Calculated properties

r2SCAN+rVV10 with HSE06 band edges gives ScRh$_{3}$(100)/trigonal La$_{2}$O$_{3}$(0001) (remark: this method failed a lab check: a barrier's change between two metals on one substrate) an n-type barrier height of 1.54 eV and a p-type barrier height of 3.74 eV. r2SCAN+rVV10 gives the Ta$_{2}$O$_{5}$(111)/Pd(111) interface (remark: this method failed a lab check: a work of adhesion's change between two substrates) a work of interfacial separation per unit area of 1.07 J/m2, a work of adhesion (capped at twice the metal surface energy) of 1.07 J/m2 and an angle of contact of 116 degrees. dielectric-dependent PBE0 predicts that the Ho$_{0.5}$Sr$_{0.5}$O$_{1.07}$N$_{0.12}$/GaN interface (remark: a learned potential made the glass; 4f levels left out) has a calculated forbidden gap width of the dielectric of 3.677 eV. r2SCAN+rVV10 with HSE06 band edges gives AlInAs$_{2}$(100) [zincblende (110)] grown on TiO$_{2}$(110) [P4$_{2}$/mnm] a valence band lineup (film measured from the substrate) of 2.20 eV and a conduction band lineup (film measured from the substrate) of 0.23 eV. r2SCAN+rVV10 predicts that PtSb(10-10) deposited on ZrGe(110) has an interface separation energy of 1.70 J/m2, a smallest cross-interface atomic separation of 2.54 angstrom and a CPD of 0.59 eV. r2SCAN+rVV10 predicts that Nb$_{3}$Si$_{2}$(111) deposited on NiF$_{2}$(100) has a smallest cross-interface atomic separation of 2.11 angstrom and an interfacial dipole shift of -1.62 eV. HSE06+SOC gives InAs/MgSe0.8125Te0.1875 on InAs(110) (remark: this method failed a lab check: barrier for electrons) a conduction band lineup (second layer measured from the first layer) of 1.296 eV. r²SCAN gives NiGe(101)/Ge(111) interface with P substituted for Ge (1.79×10¹⁴ atoms/cm²) (remark: an idealized interface; this method failed its lab check) an energy on the substitutional site in the interior of Ge relative to the main interface site of 1.28 eV, an energy for Ge-site substitution in the sixth atomic plane of Ge with respect to the main interfacial site of 1.16 eV, a dopant energy on the Ge lattice site in the third Ge atomic layer from the interface, relative to the primary interface site of 0.95 eV, an energy with respect to the main interfacial site when replacing Ge in the first atomic layer of germanium of 0.69 eV, a relative energy when substituting for Ge in the first NiGe atomic layer (main interface site = 0) of 0.00 eV and an energy at the Ge site in the second atomic layer of NiGe relative to the main interface site of 0.29 eV. r2SCAN+rVV10 with HSE06 band edges gives I4/mmm Ba2ZrO4(110) on I41/a NbO2(100) a valence band lineup (film measured from the substrate) of -2.23 eV and a conduction band lineup (film measured from the substrate) of 0.87 eV. r2SCAN with HSE06 band edges predicts that H-terminated diamond(100) contacted by AuCu (remark: this method failed its lab check) has an n-type barrier height of 4.96 eV and a p-type barrier height of 0.34 eV. r2SCAN with HSE06 band edges gives crystalline MoAlC$_{2}$ deposited on HfO$_{2}$, with 7 interfacial O atoms per nm² (remark: a learned potential made the glass; doubtful) a p-type barrier height of 3.978 eV. dielectric-dependent PBE0 gives the Ta$_{0.6}$Hf$_{0.4}$O$_{2.3}$/single-layer WS$_{2}$ interface (remark: a learned potential made the glass; this method failed its lab check) a calculated forbidden gap width of the dielectric of 5.632 eV. r2SCAN+rVV10 predicts that YScO$_{3}$(100) deposited on Rb$_{2}$S$_{3}$(100) has an interface separation energy of 0.97 J/m2, a smallest cross-interface atomic separation of 2.70 angstrom and an interfacial dipole shift of 0.15 eV. r2SCAN+rVV10 predicts that Cu(001) on GeO2(0001) (quartz structure) (remark: this method failed a lab check: a work of adhesion's change between two substrates) has a work of interfacial separation per unit area of 0.46 J/m2, a work of adhesion (capped at twice the metal surface energy) of 0.46 J/m2 and an angle of contact of 140 degrees. r2SCAN+rVV10 gives Cu(111) deposited on Cr$_{3}$C(010) an interface separation energy of 4.38 J/m2, a smallest cross-interface atomic separation of 2.40 angstrom and a CPD of 0.06 eV. r2SCAN+rVV10 predicts that the ScB$_{2}$(10−11)/Bi(0001) interface has a work of interfacial separation per unit area of 1.00 J/m2, an angle of contact of 0 degrees and an interface spacing of 2.41 angstrom.